* reaction CH2CCHC(CH2)O* + O* → CH2C(O)CHCCH* + OH* on the Mo(110) surface: harmonic transition-state theory on r²SCAN+rVV10//rev-vdW-DF2 (remark: the same calculation in rev-vdW-DF2 missed its lab check on barriers; a lower minimum lies just before the saddle) log10(kf/s⁻¹) at 200 °C, per site at unit coverages 1.6, log10(kf/s⁻¹) at 300 °C, per site at unit coverages 3.6, log10(kf/s⁻¹) at 400 °C, per site at unit coverages 5.0
* dissociation of adsorbed BF3 into adsorbed BF2 and F on Rh(111): harmonic transition-state theory on r²SCAN+rVV10//rev-vdW-DF2 (remark: the same calculation in rev-vdW-DF2 missed its lab check on barriers; the slab's lower magnetic state isn't used) log10(k1/s⁻¹), forward step, T = 200 °C 2.1, log10(k1/s⁻¹), forward step, T = 300 °C 3.7, log10(k1/s⁻¹), forward step, T = 400 °C 4.9, log10 of the reverse rate coefficient in s⁻¹ per surface site at 300 °C, for unit coverages of the reacting species 10.9, log10 of the reactive uptake coefficient per gas-surface collision at T = 300 °C -8.1
* elementary step Ru(CH3)F4* + * → RuF4* + CH3* on Ru(0001): harmonic transition-state theory on optB88-vdW//rev-vdW-DF2 (remark: the same calculation in rev-vdW-DF2 missed its lab check on barriers; further bonds break past the saddle) log10(k1/s⁻¹), forward step, T = 200 °C 9.7, log10(k1/s⁻¹), forward step, T = 300 °C 10.2, log10(k1/s⁻¹), forward step, T = 400 °C 10.5, log10 of the reverse rate coefficient in s⁻¹ per surface site at 300 °C, for unit coverages of the reacting species 5.6
* the reaction CH2NC* → CH2* + CN* on Cu(111): harmonic transition-state theory on RPBE//rev-vdW-DF2 log10(k1/s⁻¹), forward step, T = 200 °C -2.2, log10(k1/s⁻¹), forward step, T = 300 °C 0.4, log10(k1/s⁻¹), forward step, T = 400 °C 2.3, log10 of the reverse rate coefficient in s⁻¹ per surface site at 300 °C, for unit coverages of the reacting species 3.2
* the reaction SiClCH3* → CH3* + SiCl* on Ni(111): harmonic transition-state theory on optB88-vdW//rev-vdW-DF2 (remark: the same calculation in rev-vdW-DF2 missed its lab check on barriers) log10(k1/s⁻¹), forward step, T = 200 °C 3.5, log10(k1/s⁻¹), forward step, T = 300 °C 5.0, log10(k1/s⁻¹), forward step, T = 400 °C 6.1, log10 of the reverse rate coefficient in s⁻¹ per surface site at 300 °C, for unit coverages of the reacting species 6.9
* reaction CH2OH(a) → HCHO(a) + H(a) on RhSi(011) in the MnP structure with Si termination (axes b < a < c): harmonic transition-state theory on RPBE//rev-vdW-DF2 log10(k1/s⁻¹), forward step, T = 200 °C 4.2, log10(k1/s⁻¹), forward step, T = 300 °C 5.5, log10(k1/s⁻¹), forward step, T = 400 °C 6.4, log10 of the reverse rate coefficient in s⁻¹ per surface site at 300 °C, for unit coverages of the reacting species 3.9
* the reaction CH2CHCHCCH2* → CH2CCHCCH2* + H* on Ni/Si-terminated NiSi(010) (axes b < a < c): harmonic transition-state theory on optB88-vdW//rev-vdW-DF2 (remark: the same calculation in rev-vdW-DF2 missed its lab check on barriers; only an estimate, as no saddle converged) log10(k1/s⁻¹), forward step, T = 200 °C 2.6, log10(k1/s⁻¹), forward step, T = 300 °C 4.4, log10(k1/s⁻¹), forward step, T = 400 °C 5.7, log10 of the reverse rate coefficient in s⁻¹ per surface site at 300 °C, for unit coverages of the reacting species 4.0, log10 of the reactive uptake coefficient per gas-surface collision at T = 300 °C 0.0
* the reaction HCl* → Cl* + H* on Ir(111): harmonic transition-state theory on rev-vdW-DF2 (remark: this method missed its lab check on barriers) log10(k1/s⁻¹), forward step, T = 200 °C 12.0, log10(k1/s⁻¹), forward step, T = 300 °C 11.9, log10(k1/s⁻¹), forward step, T = 400 °C 11.9, log10 of the reverse rate coefficient in s⁻¹ per surface site at 300 °C, for unit coverages of the reacting species 3.2, log10 of the reactive uptake coefficient per gas-surface collision at T = 300 °C -0.2